Simulation summary

Within GGA-PBEsol, Cs4ZnAs2 (R-3m, #166) is found to have an electron band mass of 0.27 m_0.
Mg2CdHgS3Se (Pm, #6) was studied in EV93, where its electron band mass equals 0.23 m_0.